DFT results

gallium nitride, complex of a gallium vacancy and fluorine incorporated on the nitrogen sublattice, charge 0, spin 1/2, about C1 symmetry, nucleus: Ga with 4 N at 1.94 to 1.95 Å, 4.74 Å from the atom with the most spin; DD-PBE0 on HSE06 geometries; ⁶⁹Ga quadrupole coupling constant: 1.41 MHz; spin density integrated over the atom's Voronoi cell: 0.003 electrons
IGZO (P2/m), iron incorporated on the gallium sublattice, Ga and Zn ordered in rows, charge +1, spin 2, about Cs symmetry, nucleus: Ga with 4 O at 1.87 to 1.91 Å, 3.1 Å from the atom with the most spin; PBEsol on HSE06 geometries; ⁶⁹Ga quadrupole coupling constant: -11.1 MHz; spin density integrated over the atom's Voronoi cell: 0.005 electrons
beta-gallium(III) oxide (C2/m), gallium vacancy, charge -1, spin 1, on the Ga site with 4 O at a mean 1.84 Å, about C2h symmetry, nucleus: Ga with 4 O at 1.82 to 1.86 Å, 4.28 Å from the atom with the most spin, mean of 2 alike; PBEsol on HSE06 geometries; ⁶⁹Ga quadrupole coupling constant: 15.0 MHz; spin density integrated over the atom's Voronoi cell: 0.000 electrons
zinc oxide, complex of a zinc vacancy and gallium incorporated on the zinc sublattice, charge +1, spin 1, about Cs symmetry, nucleus: Ga with 4 O at 1.81 to 1.90 Å, part of the defect, 4.77 Å from the atom with the most spin; hybrid DFT (HSE06); ⁶⁹Ga quadrupole coupling constant: -20.3 MHz; quadrupole asymmetry parameter: 0.52; spin density integrated over the atom's Voronoi cell: 0.000 electrons
α-quartz silica (P3_221), complex of hydrogen in an interstitial position and gallium incorporated on the silicon sublattice, charge +1, spin 1/2, about C1 symmetry, nucleus: Ga with 4 O at 1.74 to 1.92 Å, part of the defect, 1.91 Å from the atom with the most spin; PBEsol on HSE06 geometries (remark: HSE06, which gave the structure, may spread the hole too far); ⁶⁹Ga quadrupole coupling constant: -48.0 MHz; spin density integrated over the atom's Voronoi cell: -0.004 electrons